Simulation summary

Al<sub>4</sub>CuRh<sub>3</sub>La<sub>2</sub> (space group P-4m2), Mn<sub>Rh</sub> center (4-fold site), 1 of 12 replaced by SevenNet-l3i5 (machine-learned potential) => energy of substitution 1.91 eV
K2MgH4Cr2O10 (space group P-1), W substituting for Cr, 1 in 6 by hybrid DFT (HSE06) => energy of substitution -2.62 eV